DFT results

formula; case; method; remark; result
a-InGaZnO4; "In atom (with a share of the trapped electrons; neighbours O at 2.12, 2.13, 2.21 and 2.27 Å; nearest metal In at 2.83 Å; 1.78 Å from the defect) at an O vacancy holding one H (charge -1; as H on metal; the missing O was bonded to 3 In and 1 Ga; nearest metals In at 1.6 Å, In at 1.8 Å, In at 2.2 Å, Zn at 3.5 Å and Ga at 3.6 Å)"; HSE06 on r²SCAN geometries; "such values missed their lab check, which had only other elements; a learned potential made the glass; metals trap two of the electrons, and in HSE06 such forms are almost never as stable as charge +1"; "nuclear quadrupole interaction constant C_Q(¹¹⁵In) -139 MHz; asymmetry parameter η of the electric field gradient tensor 0.72"
amorphous 4:1:1 indium-gallium-zinc oxide; "In atom (bonded to 5 O; 3.80 Å from the defect) at an O vacancy (charge 0; the missing O was bonded to 1 In, 1 Ga and 2 Zn; nearest metals Ga at 1.6 Å, In at 1.7 Å, Zn at 2.4 Å, Zn at 2.5 Å and Zn at 3.5 Å)"; HSE06 on r²SCAN geometries; "such values missed their lab check, which had only other elements; a learned potential made the glass"; nuclear quadrupole interaction constant C_Q(¹¹⁵In) 65 MHz
amorphous In-Ga oxide (In:Ga = 3:1); "In atom (bonded to 5 O; to 6 O without the defect; 3.50 Å from the defect) at interstitial H (charge -1; as H on metal; nearest metals In at 1.8 Å, In at 2.0 Å, Ga at 2.4 Å, In at 2.9 Å and In at 3.5 Å)"; HSE06 on r²SCAN geometries; "such values missed their lab check, which had only other elements; a learned potential made the glass; usually not the lowest form at this charge; includes a lasting rearrangement of the glass"; nuclear quadrupole interaction constant C_Q(¹¹⁵In) -190 MHz
amorphous 1:1:2 indium-gallium-zinc oxide; "In atom (bonded to 5 O; to 6 O without the defect; 2.22 Å from the defect) at an O vacancy (charge +2; the missing O was bonded to 2 In and 1 Ga; nearest metals In at 2.2 Å, Ga at 2.5 Å, In at 2.5 Å, Zn at 3.4 Å and In at 3.9 Å)"; r2SCAN; "such values missed their lab check, which had only other elements; a learned potential made the glass; includes a lasting rearrangement of the glass"; "nuclear quadrupole interaction constant C_Q(¹¹⁵In) 189 MHz; asymmetry parameter η of the electric field gradient tensor 0.29"
amorphous 10:1:1 indium-gallium-zinc oxide; "In atom (bonded to 6 O; 3.37 Å from the defect) at an O vacancy holding one H (charge +1; as H on metal; the missing O was bonded to 4 In; nearest metals In at 2.1 Å, In at 2.2 Å, In at 2.3 Å, In at 2.6 Å and In at 3.5 Å)"; HSE06 on r²SCAN geometries; "such values missed their lab check, which had only other elements; a learned potential made the glass"; nuclear quadrupole interaction constant C_Q(¹¹⁵In) 202 MHz
amorphous 4:2:3 indium-gallium-zinc oxide; In atom (bonded to 5 O at 2.08 to 2.21 Å), defect-free, quenched sample 5; HSE06 on r²SCAN geometries; "such values missed their lab check, which had only other elements; a learned potential made the glass"; nuclear quadrupole interaction constant C_Q(¹¹⁵In) -217 MHz
amorphous 1:1:4 indium-gallium-zinc oxide; "In atom (bonded to 6 O; 3.64 Å from the defect) at an O vacancy (charge 0; the missing O was bonded to 1 Ga and 2 Zn; nearest metals Zn at 1.5 Å, Ga at 1.6 Å, Zn at 1.8 Å, Zn at 3.4 Å and In at 3.6 Å)"; r2SCAN; "such values missed their lab check, which had only other elements; a learned potential made the glass"; "nuclear quadrupole interaction constant C_Q(¹¹⁵In) -168 MHz; asymmetry parameter η of the electric field gradient tensor 0.44"
a-In2O3; "In atom (bonded to 5 O; 3.76 Å from the defect) at an O vacancy holding two H (charge 0; as two H on metals; the missing O was bonded to 4 In; nearest metals In at 2.0 Å, In at 2.1 Å, In at 2.9 Å, In at 3.2 Å and In at 3.6 Å)"; LAK on r²SCAN geometries; "such values missed their lab check, which had only other elements; a learned potential made the glass; the structure isn't a minimum in HSE06"; nuclear quadrupole interaction constant C_Q(¹¹⁵In) 229 MHz
amorphous In-Zn oxide (In:Zn = 1:1); "In atom (bonded to 6 O; 2.69 Å from the defect) at interstitial H (charge -1; as H on metal; nearest metals In at 1.7 Å, In at 1.9 Å, In at 2.7 Å, In at 2.8 Å and In at 3.4 Å)"; LAK on r²SCAN geometries; "such values missed their lab check, which had only other elements; a learned potential made the glass; usually not the lowest form at this charge"; nuclear quadrupole interaction constant C_Q(¹¹⁵In) -148 MHz
amorphous indium-zinc oxide (1:5 In:Zn); In atom (bonded to 5 O at 2.07 to 2.15 Å), defect-free, quenched sample 2; r²SCAN with semicore states; "such values missed their lab check, which had only other elements; a learned potential made the glass"; nuclear quadrupole interaction constant C_Q(¹¹⁵In) 143 MHz
amorphous 3:1:2 indium-gallium-zinc oxide; In atom (bonded to 5 O at 2.01 to 2.59 Å), defect-free, quenched sample 2; r2SCAN; "such values missed their lab check, which had only other elements; a learned potential made the glass"; "nuclear quadrupole interaction constant C_Q(¹¹⁵In) -321 MHz; asymmetry parameter η of the electric field gradient tensor 0.64"
amorphous In-Ga-Zn oxide (In:Ga:Zn = 2:1:1); "In atom (bonded to 5 O; to 6 O without the defect; 3.39 Å from the defect) at an O vacancy (charge 0; the missing O was bonded to 3 In and 1 Ga; nearest metals In at 1.8 Å, Ga at 1.9 Å, In at 2.6 Å, In at 3.4 Å and In at 3.6 Å)"; LAK on r²SCAN geometries; "such values missed their lab check, which had only other elements; a learned potential made the glass"; nuclear quadrupole interaction constant C_Q(¹¹⁵In) -303 MHz
amorphous In-Zn oxide (In:Zn = 5:1); In atom (bonded to 5 O at 2.02 to 2.29 Å), defect-free, quenched sample 2; HSE06 on r²SCAN geometries; "such values missed their lab check, which had only other elements; a learned potential made the glass"; nuclear quadrupole interaction constant C_Q(¹¹⁵In) -439 MHz
amorphous indium-zinc oxide (1:3 In:Zn); "In atom (bonded to 5 O; to 6 O without the defect; 2.68 Å from the defect) at interstitial H (charge +1; as a hydroxyl; nearest metals Zn at 2.4 Å, Zn at 2.5 Å, Zn at 2.6 Å, In at 2.7 Å and Zn at 2.8 Å)"; HSE06 on r²SCAN geometries; "such values missed their lab check, which had only other elements; a learned potential made the glass; includes a lasting rearrangement of the glass"; nuclear quadrupole interaction constant C_Q(¹¹⁵In) -258 MHz
amorphous In-Ga-Zn oxide (In:Ga:Zn = 2:2:1); In atom (bonded to 5 O at 2.04 to 2.33 Å), defect-free, quenched sample 6; LAK on r²SCAN geometries; "such values missed their lab check, which had only other elements; a learned potential made the glass"; nuclear quadrupole interaction constant C_Q(¹¹⁵In) -229 MHz
amorphous In-Ga-Zn oxide (In:Ga:Zn = 2:1:3); "In atom (with a share of the trapped electrons; neighbours O at 2.05, 2.10, 2.17 and 2.28 Å; nearest metal In at 2.76 Å; 2.39 Å from the defect) at an O vacancy holding one H (charge -1; as H on metal; the missing O was bonded to 1 In and 2 Zn; nearest metals Zn at 1.9 Å, Zn at 2.2 Å, In at 2.4 Å, In at 2.8 Å and Zn at 3.1 Å)"; r2SCAN; "such values missed their lab check, which had only other elements; a learned potential made the glass; it may ionize in a larger cell; metals trap two of the electrons, and in HSE06 such forms are almost never as stable as charge +1"; "nuclear quadrupole interaction constant C_Q(¹¹⁵In) 304 MHz; asymmetry parameter η of the electric field gradient tensor 0.57"